Calculated properties

compound  case  functional  remark  isotropic hyperfine parameter a for ²⁷Al [MHz]  ²⁷Al anisotropic hyperfine constant b (A∥ = a + 2b) [MHz]
alpha-Al2O3  (La_Al–La_Al) defect complex, charge +1, spin 1/2, about C1 symmetry, nucleus: Al with 6 O at 1.81 to 1.97 Å, 1.97 Å from the atom with the most spin  DD-PBE0 on HSE06 geometries  the isotropic part lacks core polarization  -9.24  2.30
wurtzite AlN  (H_i–Be_Al) defect complex, charge -1, spin 1/2, about Cs symmetry, nucleus: Al with 4 N at 1.87 to 1.91 Å, 3.86 Å from the atom with the most spin, mean of 2 alike  DD-PBE0 on HSE06 geometries  this charge is never the stable one; the isotropic part lacks core polarization  45.2  3.66